When Al impurity at the hcp-Ru Σ13(314̄0)[0001] STGB (A = 0.83 nm² per solute) is calculated with r²SCAN (remark: this method missed its lab check), the segregation energy at the most stable site, relative to a substitutional site in bulk Ru (negative = favorable segregation) is -0.74 eV.